{"compound": "orthorhombic Cs2MgSn", "space_group": "#63", "method": "BEEF-vdW", "CBM effective mass [m_e]": 0.14}
{"compound": "LaYO3", "space_group": "P-6m2", "method": "DFT (LDA)", "atomic volume [A^3/atom]": 19.7}
{"compound": "rhombohedral Zr2Pt2SnSi", "space_group": "#160", "method": "MACE-MPA-0 (machine-learned potential)", "bulk modulus [GPa]": 155}
{"compound": "HP3-silicon disulfide", "system": "point defect Rh_{Si}, 1 in every 8 substituted", "method": "DFT-HSE06", "theoretical maximum bandgap in the neighbourhood of the Fermi energy [eV]": 1.615, "total magnetic moment per cell [μ_B]": 1, "largest local magnetic moment (spin contribution) [μ_B]": 0.498}